Crystal & Case & Method & net Bader charge of the oxygen atom in the ground state [e] & Initial-state O 1s CLS range over like atoms (max − min) [eV] \\
\hline
hydroxylated monoclinic HfO2(-111), with 2.3 terminal OH and 2.3 bridging OH per nm² & O atom (bonded to C; one of 3 alike) of intact adsorbed dicobalt hexacarbonyl tert-butylacetylene, coverage 0.76 per nm² & r²SCAN on r²SCAN+rVV10 geometries & -1.15 & 0.11 \\